Computed values

crystal, space group, theory, result
anatase TiO2, I41/amd, r²SCAN, mean Bader charge on titanium atoms 2.37 e; mean Bader charge on oxygen atoms -1.19 e
Cu1 Pd4 Sb3 Y2, P-4m2, r²SCAN, mean Bader charge on yttrium atoms 1.78 e; mean Bader charge on palladium atoms -0.77 e; mean Bader charge on copper atoms 0.00 e; mean Bader charge on antimony atoms -0.17 e
In4 Pd5 Pt4, I4/m, r²SCAN, mean Bader charge on palladium atoms -0.31 e; mean Bader charge on platinum atoms -0.49 e; mean Bader charge on indium atoms 0.88 e
Ba3 S8 Ta2, P2/m, r2SCAN+rVV10, mean Bader charge on barium atoms 1.54 e; mean Bader charge on tantalum atoms 2.18 e; mean Bader charge on sulfur atoms -1.12 e
Al3 Mg9 Sr1, C2/m, r²SCAN, mean Bader charge on strontium atoms 1.24 e; mean Bader charge on magnesium atoms 1.02 e; mean Bader charge on aluminum atoms -3.25 e
As2 Co1 Pd3, Ibam, r²SCAN, mean Bader charge on cobalt atoms 0.17 e; mean Bader charge on palladium atoms -0.05 e; mean Bader charge on arsenic atoms -0.01 e
Bi1 Ir1 S1, Pca2_1, r²SCAN, mean Bader charge on bismuth atoms 0.69 e; mean Bader charge on iridium atoms -0.14 e; mean Bader charge on sulfur atoms -0.55 e
Ti3AuC, Cmcm, r²SCAN, mean Bader charge on titanium atoms 1.39 e; mean Bader charge on gold atoms -2.00 e; mean Bader charge on carbon atoms -2.18 e
Mn2 O3, R-3, r2SCAN+U, mean Bader charge on manganese atoms 1.82 e; mean Bader charge on oxygen atoms -1.21 e
Cl6 Cs1 Li1 Nb1, P-31c, r2SCAN+rVV10, mean Bader charge on cesium atoms 0.90 e; mean Bader charge on lithium atoms 0.91 e; mean Bader charge on niobium atoms 2.22 e; mean Bader charge on chlorine atoms -0.67 e
Br5 Rh1 Y4, C2/m, r2SCAN+rVV10, mean Bader charge on yttrium atoms 1.71 e; mean Bader charge on rhodium atoms -2.86 e; mean Bader charge on bromine atoms -0.80 e
Zr4Re2N, Fd-3m, r²SCAN, mean Bader charge on zirconium atoms 1.42 e; mean Bader charge on rhenium atoms -1.90 e; mean Bader charge on nitrogen atoms -1.88 e